Simulation summary

Q: What does DFT (LDA) give for the titanium iridium silicide Ti₃IrSi₄ in No. 6 (-2% uniaxial strain along [001])?
A: The atomic volume is 13.8 Å³ per atom.

As measured, unstrained ZnS (2H, P63mc) has a band gap of 3.91 eV (2 K, gap at Gamma).
Task: estimate the DFT-PBEsol result for wurtzite zinc sulfide (+2.25% uniaxial strain along [0001], other dimensions held).
Answer: computed smallest valence-to-conduction band gap at the same k-point 1.981 eV

Q: What does DFT (LDA) give for TaNiAl2 in I-4m2 (+3% uniaxial strain along [110], other dimensions held)?
A: The average nearest-neighbor distance is 2.646 Å, the minimum first-shell distance around Ni is 2.646 Å and the longest Ni–neighbour distance in the first coordination sphere is 2.755 Å.

Q: What does HSEsol give for an atomically thin sheet of AlVSe₂Te₂?
A: The magnetization M is 0.18 μB per atom.

Q: What does DFT-PBEsol give for B2 rubidium iodide (+2% biaxial strain in the (001) plane, other dimensions held)?
A: The strain energy E_s is 3.014 meV atom⁻¹ and the mean in-plane stress σ_∥ (positive = tensile) is 0.655 GPa.

Q: What does DFT-PBE give for Sn2NS in P4/mmm?
A: The ΔE_f is 0.44 eV/atom.

Task: estimate the CHGNet 0.3.0 (machine-learned potential) result for an atomically thin sheet of WSSe (-1.6% biaxial strain in its plane) (remark: without LO-TO splitting).
Answer: ω_max(Γ) 393 cm^-1

Task: estimate the DFT-PBE result for ordered Sc₀.₅Al₀.₅N in No. 166.
Answer: computed smallest valence-to-conduction band gap at the same k-point 1.527 eV

Task: estimate the SCAN result for the cobalt nickel antimonide Co₃Ni₃Sb₂ in No. 99.
Answer: near-Fermi-level density of states (DOS, window half-width ≈ 0.2 eV) 0.842 states/eV per atom, degree of spin polarisation around E_F -28.76 % and highest spin magnetic moment among all atomic sites 1.284 μB

Q: What does DFT (LDA) give for intermetallic MnNiAl in No. 194 (+2% uniaxial strain along [1-100], other dimensions held)?
A: The near-Fermi-level density of states (DOS, window half-width ≈ 0.2 eV) is 0.686 states/eV per atom, the degree of spin polarisation around E_F is -38.78 % and the highest spin magnetic moment among all atomic sites is 2.997 μB.

In the lab, SnSe2 (P-3m1) shows a band gap of 0.97 eV (CdI2 type, single crystal, 300 K, indirect, forbidden transitions, optical absorption edge).
Task: estimate the DFT-HSE06 result for 1T-SnSe2 in P-3m1.
Answer: computed E_g 0.97 eV

Q: What does WC give for a sheet of WMoSe4 (+1.5% uniaxial strain in its plane, at right angles to a shortest lattice vector)?
A: The ionization energy is 5.29 eV.